{"formula": "KRu2B2", "sg": "I4/mmm", "xc": "r2SCAN", "remark": "the magnetic order is undecided", "magnetic moment [μB per atom]": 0.10}
{"formula": "orthorhombic Na2ThTi3O9", "sg": "No. 62", "xc": "r2SCAN", "theoretical band gap [eV]": 2.94}